DFT results

crystal & space group & case & method & maximum first-shell bond length around barium [Å] & strain averaged over the two transverse directions [%] \\
\hline
BaPbHf$_{2}$O$_{6}$ & Pmm2, no. 25 & +0.8% uniaxial strain along [001] & PBEsol & 3.067 & -0.187 \\